Computed values

1. hexagonal elemental ruthenium (Ru) in P6_3/mmc, Mo solute atom at the (0001) surface, molybdenum replacing a surface-layer ruthenium atom at the foot of a close-packed B step with a triangular microfacet, one solute per 8.1 Å of step, on unreconstructed vicinal (01-19) with terraces of mean width 10.5 Å separated by alternating A and B steps: PBEsol height h above the ideal (unrelaxed) step edge -2.04 Å, in-plane offset Δx from the unrelaxed step edge in the step-down direction 0.82 Å, d_min(Mo-Ru) 2.54 Å
2. cubic copper (Cu) in Fm-3m, W solute atom at the (100) surface, unreconstructed vicinal (9 -1 1) surface, steps along [011], terrace width 11.4 Å, one W per 7.6 Å of step length, W substituting for a surface-layer Cu atom at the foot of the step: PBEsol height h above the ideal (unrelaxed) step edge -1.69 Å, in-plane offset Δx from the unrelaxed step edge in the step-down direction 1.32 Å, d_min(W-Cu) 2.52 Å